Crystal; System; Method; Remark; Principal value of A(⁶⁹Ga) closest to zero [MHz]; Intermediate-magnitude principal value of the ⁶⁹Ga hyperfine tensor [MHz]; ⁶⁹Ga A-tensor eigenvalue of largest magnitude [MHz]
GaN; In_Ga–V_Ga pair, charge -1, spin 1, about Cs symmetry, nucleus: Ga with 4 N at 1.92 to 1.96 Å, 1.92 Å from the atom with the most spin, mean of 2 alike; hybrid DFT (HSE06); the isotropic part lacks core polarization; -50.2; -51.4; -51.6